Simulation summary

crystal	space group	functional	remark	result
RbSnCl3	Pnma	the Wannier-Mott model (on r2SCAN's masses and permittivity)	by the Wannier-Mott model	calculated binding energy of the exciton associated with the optical gap 0.10 eV
TbMgCd4	F-43m	GGA-PBE	-	crystallographic density Dx 7.39 g/cm³; signed distance to the hull of all other phases (positive above) 91 meV per atom; D(EF) 0.38 per eV per atom